Simulation summary

0.25 ML O(hcp)/Ru(0001)-(2×2), N atom (bonded to 2 C and Hf; one of 2 alike) of intact adsorbed HfCp(NMe2)3, 0.99 nm⁻² coverage by r²SCAN+rVV10 → bonded N–C distance 1.45 Å, bonded N–Hf distance 2.08 Å, height h above the top non-H atom of the adsorbate-free slab 3.7 Å
(101)-oriented α-cristobalite SiO2 with a single-silanol surface concentration of 4.9 × 10¹⁴ cm⁻², N atom (in C8H19MoN2; bonded to C and Mo; accepting an H bond from O; one of 2 alike) of the adsorbed product of the step O-Mo(NtBu)2(NMe2)* → O-MoH(NtBu)2* + MeN=CH2 (earlier: Mo(NtBu)2(NMe2)2 binds at O-H and loses NMe2 as HNMe2), 0.61 nm⁻² coverage by r²SCAN+rVV10 (remark: the product may have lower forms) → bonded N–C distance 1.45 Å, bonded N–Mo distance 1.77 Å, acceptor···H separation in the H bond accepted from O–H 1.82 Å, height h above the top non-H atom of the adsorbate-free slab 1.6 Å
bare (110)-oriented molybdenum surface, N atom (bonded to C and N, and to 2 Mo of the surface) of intact adsorbed benzotriazole, 0.89 nm⁻² coverage by r²SCAN+rVV10 → bonded N–C distance 1.40 Å, d_N-N 1.41 Å, d_min(N_ads–Mo_surf) 2.22 Å, longest N–Mo bond length to the surface 2.30 Å, height h above the top non-H atom of the adsorbate-free slab 1.7 Å
(0001) surface of 4H-SiC with every top-layer Si atom terminated by a single OH, N atom (in C8H26N4Zr; bonded to 2 C and Zr; one of 2 alike) of reacted Zr(NMe2)4 (turned into C8H26N4Zr (with H2 from the slab, on O)), 1.02 nm⁻² coverage by r²SCAN+rVV10 (remark: an idealized termination; other products may be lower) → bonded N–C distance 1.45 Å, bonded N–Zr distance 2.07 Å, height h above the top non-H atom of the adsorbate-free slab 3.2 Å
monoclinic HfO2(-111) hydroxylated to 2.3 bridged and 2.3 terminal OH groups/nm², N atom (bonded to 2 C and Si, and to Hf of the surface) of intact adsorbed SiMe2(NMe2)2, 0.76 nm⁻² coverage by r²SCAN+rVV10 → bonded N–C distance 1.49 Å, bonded N–Si distance 1.81 Å, adsorbate–surface N–Hf bond length 2.63 Å, height h above the top non-H atom of the adsorbate-free slab 1.1 Å
hydroxylated α-Al2O3(0001) surface with 15.3 bridging OH groups per nm², N atom (in C10H24MoN3; bonded to 2 C and Mo; accepting an H bond from O) of the adsorbed product of the step O-H* + Mo(NtBu)2(NMe2)2 → O-Mo(NtBu)2(NMe2)* + HNMe2, 0.73 nm⁻² coverage by r²SCAN+rVV10 (remark: the product may have lower forms) → bonded N–C distance 1.45 Å, bonded N–Mo distance 1.99 Å, acceptor···H separation in the H bond accepted from O–H 1.94 Å, height h above the top non-H atom of the adsorbate-free slab 2.6 Å
bare amorphous InGaZnO4, N atom (in C6H18N3Ti; bonded to 2 C and Ti) of reacted Ti(NMe2)4 (split into C6H18N3Ti (on O and Zn) and C2H6N (on Ga)), coverage 0.86 per nm² by r²SCAN+rVV10 (remark: one small patch, and a learned potential made the glass; other products may be lower) → bonded N–C distance 1.45 Å, bonded N–Ti distance 1.88 Å, height h above the top non-H atom of the adsorbate-free slab 3.0 Å
a-Si3N4 surface at coverages of 4.3 nm⁻² for NH2 and 4.3 nm⁻² for NH, N atom (in C6H18HfN3; bonded to 2 C and Hf, and to Si of the surface) of the adsorbed product of the step N-H* + Hf(NMe2)4 → N-Hf(NMe2)3* + HNMe2, 0.86 nm⁻² coverage by r²SCAN+rVV10 (remark: one small patch, and a learned potential made the glass; the surface is metastable, as it has a lower form; the product may have lower forms) → bonded N–C distance 1.48 Å, bonded N–Hf distance 2.22 Å, adsorbate–surface N–Si bond length 2.00 Å, height h above the top non-H atom of the adsorbate-free slab 0.0 Å